| crystal | symmetry | method | result |
|---|---|---|---|
| NiCuGa2 | Pnma | r2SCAN meta-GGA | field gradient Vzz (Ni) 2.47 ×10²¹ V/m²; field gradient's asymmetry (Ni) 0.64; quadrupole coupling size (Ni) 9.66 MHz; highest NQR line (Ni) 5.15 MHz; field gradient Vzz (Cu) -2.15 ×10²¹ V/m²; field gradient's asymmetry (Cu) 0.78 |
| RbAgN2O6 | P2_1/c | r2SCAN meta-GGA | field gradient Vzz (Rb) 2.72 ×10²¹ V/m²; field gradient's asymmetry (Rb) 0.50; quadrupole coupling size (Rb) 8.79 MHz; highest NQR line (Rb) 4.57 MHz; field gradient Vzz (Ag) -5.92 ×10²¹ V/m²; field gradient's asymmetry (Ag) 0.94 |
| C14H16CdN2O6S | C2/c | r²SCAN+rVV10 | field gradient Vzz (S) -0.80 ×10²¹ V/m²; field gradient's asymmetry (S) 0.69; quadrupole coupling size (S) 1.33 MHz; highest NQR line (S) 0.719 MHz |
| TaNiAu | Imm2 | r2SCAN meta-GGA | field gradient Vzz (Ta) -8.98 ×10²¹ V/m²; field gradient's asymmetry (Ta) 0.15; quadrupole coupling size (Ta) 688 MHz; highest NQR line (Ta) 147 MHz; field gradient Vzz (Ni) 1.83 ×10²¹ V/m²; field gradient's asymmetry (Ni) 0.89 |